{"formula": "cubic Co4MnTi3", "sg": "Im-3m", "xc": "PBEsol", "ΔE_f [eV atom⁻¹]": -0.32}
{"formula": "Sc3RhPt3", "sg": "R-3", "xc": "r2SCAN", "ΔE_f [eV atom⁻¹]": -1.21}